RPBE//rev-vdW-DF2 run on dissociation of adsorbed Cu(P(CH3)3) into Cu* and P(CH3)3* on Cu(111) (remark: this method puts whole depositions too far uphill) finished: reaction energy relative to isolated adsorbed species, without coadsorbate interactions = 0.54 eV
r²SCAN+rVV10 run on anatase TiO2 with 2 Al for Ti and 2 interstitial Li in 8 formula units, lowest arrangement found, stress-free, space group P-4m2 (remark: not checked against measurements) finished: avg. bond distance for Ti = 1.948 Å, effective CN of Ti atoms = 6, avg. bond distance for Al = 1.905 Å, effective CN of Al atoms = 6, avg. bond distance for Li = 1.915 Å, effective CN of Li atoms = 4
r²SCAN ΔSCF on r²SCAN+rVV10 geometries run on clean, distorted cubic TaN(100) surface, O atom (bonded to C, and to Ta of the surface; accepting an H bond from O) of intact adsorbed hexafluoroacetylacetone (enol), adsorbed at a surface density of 0.65 × 10¹⁴ per cm² (remark: its lab check passed, but had no case like this; the thin slab distorts; the surface is metastable, as it has a lower form; the slab is probably too thin, so it may be 0.4 eV off) finished: binding energy of the O 1s photoemission line (zero at the Fermi level, calibrated using one measured line) = 532.01 eV
r²SCAN+rVV10 run on TiF4 adsorbed on OH-terminated amorphous Al2O3 (7.2 OH nm⁻²), associative (non-dissociative) adsorption at 0.90 nm⁻² (remark: not checked against measurements; partly dissociated, with a bond stretched by over 18%; one small patch, and a learned potential made the glass; the surface is metastable, as it has a lower form; a bond of the surface opens) finished: ΔE_ads (negative means binding) = -1.87 eV
LC-ωPBE-D3(BJ)/SMD//B3LYP-D4 run on aqueous cleavage of the Si-O bond of SiF3-OH by OH⁻, microsolvated by 3 extra waters, 1 mol/L etchant, associative route (remark: this method missed its lab check) finished: free energy of adduct intermediate IM3 with respect to the isolated reactants at 25 °C = -38.8 kJ/mol, Gibbs free energy of the fourth transition state (Si-O bond cleavage) relative to the separated reactants at 25 °C = -35.1 kJ/mol, G(product complex) − G(separated reactants) at 25 °C = -74.1 kJ/mol
ωB97X-D3(BJ) run on gaseous Si(SiMe3)Cl2⁻, singlet, anion of: dichloro(trimethylsilyl)silicon finished: Hirshfeld (stockholder) charge of the central Si = -0.14 e, Hirshfeld charge on the trimethylsilyl ligand = -0.27 e, Hirshfeld net atomic charge on each chlorine = -0.29 e
TASK run on V_In–3H complex near the interface of a-Al2O3 on a-In3GaZn2O8, within non-crystalline In3GaZn2O8, 2.3 Å from interface no. 1 (remark: one site in one model; the glass itself may hold the carrier; the same calculation in HSE06 missed its lab check) finished: ε(+2/0) − E_VBM, a-In3GaZn2O8 = 0.15 eV
ωB97M-V//ωB97X-D3(BJ) run on process e⁻ + AsH2(NH2) → AsH2 + NH2⁻ (dissociative attachment, gas phase) (remark: not checked against measurements) finished: Eth (thermochemical, 0 K) = 2.02 eV
DFT (r2SCAN) run on monoclinic HfO2 in P21/c, interstitial Ir, in its lowest form at each charge (remark: not checked against measurements) finished: algebraically smallest eigenvalue of Pij, the elastic dipole tensor, in the +1 charge state with EF at the valence-band edge (positive if the crystal expands) = 6.8 eV, intermediate principal value of the elastic dipole tensor (positive = expansive) for charge state +1, Fermi level at the VBM = 12.6 eV, largest elastic dipole eigenvalue at charge +1, Fermi energy at the valence-band maximum (positive if the lattice expands) = 22.5 eV
r²SCAN-D4//PBE0-D3(BJ) run on gas-phase reaction Zn(N(CH3)2)(C2H5) → Zn(C2H5) + N(CH3)2 (remark: not checked against measurements) finished: molar reaction enthalpy at 298 K = 261.9 kJ/mol
HSE06 ΔSCF on r²SCAN+rVV10 geometries run on OH-terminated α-quartz SiO2(0001) with 9.7 OH nm⁻² as geminal silanols, C atom (in C11H25HfN3; bonded to 3 H and N; 3.5 Å above the adsorbate-free surface's top heavy atom) of reacted HfCp(NMe2)3 (turned into C11H25HfN3 (with H2 from the slab, on O)), adsorbed at a surface density of 0.70 × 10¹⁴ per cm² (remark: not checked against measurements; other products may be lower) finished: C 1s binding energy shift vs. C bound to 3 H and N in HfCp(NMe2)3 vapor = 1.67 eV
DFT (r2SCAN) run on InP (F-43m) at a substitutional Sn doping level of 3.1×10²⁰ cm⁻³ (In-site dopant fraction x = 1.56%), without spin-orbit coupling, r2SCAN+rVV10 cell size and shape kept as before doping, periodically spaced neutral dopants (remark: not checked against measurements) finished: EV(doped) − EV(undoped) with the host cores aligned = -0.019 eV, Bloch spectral weight of the VB edge = 99 %, tin character of the valence band edge = 0.2 %, shift of the conduction band minimum on doping, referenced to the host atomic cores = -0.068 eV, conduction-band-edge spectral weight after doping = 94 %, Sn-projected weight of the conduction-band edge = 2.8 %
ωB97M-V/SMD//B3LYP-D4 with no outer waters run on aqueous conversion of [Hf(NO3)(OH)3(H2O)3] (capped octahedral, singlet, ligand bound by 1 O) to [Hf(NO3)(OH)3(H2O)2] (octahedral, singlet, ligand bound by 1 O), balanced by liquid water; ligand, in any protonation state: nitrate (remark: not checked against measurements) finished: standard free energy change ΔG° at 25 °C = -19.0 kJ/mol
transition-state theory with Eckart tunneling on CCSD(T)//ωB97X-D3(BJ) run on gas-phase formation of AlH2(CH3) and SiHCl2CH3 from AlH(CH3)2 and SiH2Cl2 via ligand exchange (remark: not checked against measurements) finished: log₁₀ of the second-order rate constant (cm³ molecule⁻¹ s⁻¹) in the infinite-pressure limit at 100 °C = -26.1, log₁₀ of the second-order rate constant (cm³ molecule⁻¹ s⁻¹) in the infinite-pressure limit at 200 °C = -23.9, log₁₀ of the second-order rate constant (cm³ molecule⁻¹ s⁻¹) in the infinite-pressure limit at 300 °C = -22.4, log₁₀ of the second-order rate constant (cm³ molecule⁻¹ s⁻¹) in the infinite-pressure limit at 400 °C = -21.3
harmonic transition-state theory on r²SCAN+rVV10//rev-vdW-DF2 run on loss of one H atom from adsorbed CH3CH(CH3)NCHCNCH(CH3)CH3 to the Co/Si-terminated CoSi(100) surface, leaving CH3CH(CH3)NCCHNC(CH3)CH3* and H* (remark: the same calculation in rev-vdW-DF2 missed its lab check on barriers; the slab's lower magnetic state isn't used) finished: base-10 logarithm of the forward reaction rate constant in s⁻¹ at 200 °C = 4.1, base-10 logarithm of the forward reaction rate constant in s⁻¹ at 300 °C = 5.6, base-10 logarithm of the forward reaction rate constant in s⁻¹ at 400 °C = 6.6, log10(k_rev/s⁻¹) at 300 °C, per site at unit coverages = 9.4
PBE0-D3(BJ)//ωB97X-D3(BJ) run on gas-phase dissociative electron attachment e⁻ + AlCl2(OPh) → AlCl(OPh)⁻ + Cl (remark: not checked against measurements) finished: Eth (thermochemical, 0 K) = 2.69 eV
transition-state theory on PBE0-D3(BJ) run on gas-phase reaction GeMe3(OEt) → GeHMe3 + MeCHO (remark: not checked against measurements) finished: log10(k∞/s⁻¹) at 200 °C = -14.4, log10(k∞/s⁻¹) at 300 °C = -9.5, log10(k∞/s⁻¹) at 400 °C = -6.1
rev-vdW-DF2 run on reaction RhCp(CO)2* → Rh(cyclo[CCHCHCHCH])(CO)2* + H* on Al/Rh-terminated RhAl(110) finished: transition-state C–H bond length for the bond being broken = 1.57 Å, ν_imag of the transition state (magnitude, slab frozen) = 795 1/cm, net QTAIM charge on the adsorbate in the transition state = -0.86 e, ZPE correction to Ea,fwd = -0.18 eV
r²SCAN-D4/SMD//B3LYP-D4 run on the aqueous cleavage of the Si-O bond of Si-OH at a corner of the cube Si8O12, whose other corners bear H (a cluster model of SiO2) by HF with H3O⁺, 3 further explicit waters, etchant at 1 mol/L, its parts already together, associative path (remark: this method missed its lab check; the change with temperature is unreliable) finished: log10 of the pseudo-first-order Eyring rate constant per bond in s⁻¹ at 80 °C and 1 mol/L preassociated etchant = 0.9
LAK ΔSCF on r²SCAN geometries run on non-crystalline In–Ga–Zn oxide with [In]:[Ga]:[Zn] = 2:1:2, metal atom (of those within 4 Å) whose 1s level changes most at interstitial H (charge +1) (remark: not checked against measurements; a learned potential made the glass; some sites include a lasting rearrangement of the glass) finished: site-to-site variation (1σ) in the In 3d core-level shift across the 6 sites where the atom in question is In = 0.19 eV
optB88-vdW//r²SCAN+rVV10 run on amorphous Si3N4 with surface densities of 4.3 NH2 and 4.3 NH per nm², reaction PH3 → PH2* + H* (with the H going to the surface's N, opening one of the surface's Si-N bonds), 1.16 nm² periodic slab model (remark: r2SCAN+rVV10 missed its lab check on barriers; an unconfirmed saddle; its edge-sharing tetrahedra may be unusually reactive; one patch of a glass that a learned potential made; the saddle may be that of another motion; the slab has a lower form) finished: activation barrier relative to the adsorbed state = 1.10 eV, TS energy relative to separated reactants = 0.71 eV
ωB97M-V//ωB97X-D3(BJ) run on ZrH2Cl2⁺(g) dissociating from its rearranged geometry to ZrHCl2(g) and H⁺(g) (remark: not checked against measurements) finished: 0 K dissociation energy = 8.02 eV
LAK on r²SCAN geometries run on amorphous InGaZnO4 of low density (5.53 g/cm³), Zn atom (bonded to 4 O; 2.43 Å from the defect) at interstitial H (charge -1; as a hydroxyl; nearest metals Zn at 2.4 Å, In at 2.5 Å, In at 2.5 Å, In at 2.6 Å and Ga at 2.9 Å) (remark: such values missed their lab check; a learned potential made the glass; it may ionize in a larger cell; metals trap two of the electrons, and in HSE06 such forms are almost never as stable as charge +1) finished: ⁶⁷Zn quadrupolar coupling constant C_Q = -25.2 MHz
rev-vdW-DF2 run on reaction Ni(CH2CHCH2)(Cp)* → Ni(CH2CHCH2)* + (Cp)* on Ni/Si-terminated NiSi(111) precovered with 2.6 Si per nm², periodic surface cell of 1.16 square nanometres (remark: DFT didn't follow the whole path) finished: transition-state Ni–C bond length for the bond being broken = 3.28 Å, ν_imag of the transition state (magnitude, slab frozen) = 54 1/cm, net QTAIM charge on the adsorbate in the transition state = -1.31 e, ZPE correction to Ea,fwd = -0.07 eV